DFT results

Crystal	Symmetry	Case	Functional	Remark	Result
β-trisilicon tetranitride	-	Os dopant on a Si site, charge state 0	DFT-r2SCAN	such values missed their lab check; the frozen core may make Si's shifts 10 to 20% too large	initial-state Si 2p binding-energy shift from the perfect crystal (one atom 2.8 Å from the defect's centre) 0.12 eV; initial-state Si 2p binding-energy shift from the perfect crystal (mean over 2 atoms 3.0 Å from the defect's centre, the lower in value of 2 sorts there) -0.28 eV; initial-state Si 2p binding-energy shift from the perfect crystal (mean over 2 atoms 3.0 Å from the defect's centre, the higher in value of 2 sorts there) -0.20 eV; initial-state Si 2p binding-energy shift from the perfect crystal (one atom 3.1 Å from the defect's centre) -0.01 eV; initial-state Si 2p binding-energy shift from the perfect crystal (mean over 2 atoms 3.3 Å from the defect's centre) -0.20 eV; initial-state Si 2p binding-energy shift from the perfect crystal (mean over 2 atoms 3.6 Å from the defect's centre) 0.24 eV
alpha-quartz silicon(IV) oxide	P3<sub>2</sub>21, trigonal	S dopant on an O site neighboring a Si monovacancy, charge state +2	DFT-r2SCAN	such values missed their lab check; an unsure alignment	initial-state Si 2p binding-energy shift from the perfect crystal (one atom 3.4 Å from the defect's centre) 1.88 eV; initial-state Si 2p binding-energy shift from the perfect crystal (one atom 3.5 Å from the defect's centre) 1.33 eV; initial-state Si 2p binding-energy shift from the perfect crystal (one atom 3.9 Å from the defect's centre) 1.88 eV; initial-state Si 2p binding-energy shift from the perfect crystal (one atom 4.3 Å from the defect's centre) 1.47 eV; initial-state O 1s binding-energy shift from the perfect crystal (one atom 4.6 Å from the defect's centre) 3.84 eV; initial-state Si 2p binding-energy shift from the perfect crystal (one atom 4.7 Å from the defect's centre) 1.83 eV
diamond cubic elemental silicon	Fd-3m, cubic	substitutional Bi neighboring a N interstitial, charge state +2	DFT-r2SCAN	such values missed their lab check; one k-point can split like atoms by about 0.3 eV; the frozen core may make Si's shifts 10 to 20% too large	initial-state Si 2p binding-energy shift from the perfect crystal (one atom 1.3 Å from the defect's centre) 1.59 eV; initial-state Si 2p binding-energy shift from the perfect crystal (one atom 2.0 Å from the defect's centre) 1.64 eV; initial-state Si 2p binding-energy shift from the perfect crystal (mean over 2 atoms 3.1 Å from the defect's centre) 0.52 eV; initial-state Si 2p binding-energy shift from the perfect crystal (mean over 2 atoms 3.4 Å from the defect's centre) 0.60 eV; initial-state Si 2p binding-energy shift from the perfect crystal (one atom 3.6 Å from the defect's centre) 0.81 eV; initial-state Si 2p binding-energy shift from the perfect crystal (one atom 3.7 Å from the defect's centre, the lower in value of 2 sorts there) 0.80 eV
4H-carborundum	-	F dopant on a C site neighboring a C monovacancy, 4H, q = +1, sites: C (4 Si at 1.89 Å) and C (4 Si at 1.88–1.90 Å)	DFT-r2SCAN	such values missed their lab check; the frozen core may make Si's shifts 10 to 20% too large	initial-state Si 2p binding-energy shift from the perfect crystal (one atom 1.6 Å from the defect's centre) 0.71 eV; initial-state Si 2p binding-energy shift from the perfect crystal (one atom 2.2 Å from the defect's centre) 1.17 eV; initial-state Si 2p binding-energy shift from the perfect crystal (mean over 2 atoms 2.5 Å from the defect's centre) 0.54 eV; initial-state Si 2p binding-energy shift from the perfect crystal (mean over 2 atoms 3.0 Å from the defect's centre) 0.66 eV; initial-state Si 2p binding-energy shift from the perfect crystal (one atom 3.3 Å from the defect's centre) 0.39 eV
orthorhombic disilicon dinitride oxide	Cmc2<sub>1</sub>, orthorhombic	O-on-N antisite defect neighboring a N monovacancy, charge state -2	DFT-r2SCAN	such values missed their lab check; the frozen core may make Si's shifts 10 to 20% too large	initial-state Si 2p binding-energy shift from the perfect crystal (one atom 1.4 Å from the defect's centre) -1.66 eV; initial-state Si 2p binding-energy shift from the perfect crystal (one atom 1.9 Å from the defect's centre) -2.23 eV; initial-state Si 2p binding-energy shift from the perfect crystal (one atom 2.1 Å from the defect's centre) -1.97 eV; initial-state Si 2p binding-energy shift from the perfect crystal (one atom 3.0 Å from the defect's centre) -2.57 eV; initial-state Si 2p binding-energy shift from the perfect crystal (one atom 3.1 Å from the defect's centre) -1.33 eV; initial-state Si 2p binding-energy shift from the perfect crystal (one atom 3.5 Å from the defect's centre) -2.04 eV
zinc-blende Si<sub>0.5</sub>Ge<sub>0.5</sub>	-	Rh dopant on a Si site, ordered alloy, charge state +1	DFT-r2SCAN	such values missed their lab check; one k-point can split like atoms by about 0.3 eV; the frozen core may make Si's shifts 10 to 20% too large	initial-state Si 2p binding-energy shift from the perfect crystal (mean over 11 atoms 3.9 Å from the defect's centre) 0.22 eV